Computed values

DFT (PBEsol) run on SrZnO2 in R-3m, rhombohedral, P_O center, 1/14 substitution finished: total magnetic moment per cell = 1 μB, largest local spin magnetic moment μ_spin = 0.264 μB
v2-sregTM run on ZnSiO3 in Ibam, orthorhombic, Sb_Si center, 1/12 substitution finished: total magnetic moment per cell = 1.001 μB, largest local spin magnetic moment μ_spin = 0.198 μB
SOGGA run on BaAgI3 in C2/m, neutral Ba vacancy, 30-atom cell (remark: doubtful) finished: total magnetic moment per cell = 0.211 μB, largest local spin magnetic moment μ_spin = 0.079 μB
DFT (PBEsol) run on BaBS3 in P1, triclinic, V_B^{0} center (site 2 of 2), simulation box of 30 atoms (remark: doubtful: the moment doesn't fit the electron count, so bands are partly filled on this k-mesh) finished: total magnetic moment per cell = 0.656 μB, largest local spin magnetic moment μ_spin = 0.402 μB